Bi2ZrCa (R-3m), uniaxial [1-100] strain of -2.4% / r²SCAN / frequency of the lowest Γ-point optical mode (negative values denote imaginary frequencies) 86.26 1/cm
MoTa3Hf2C6 (P-3m1) / HSE / density of states N(E) averaged over approximately EF ± 0.4 eV 0.265 states/eV per atom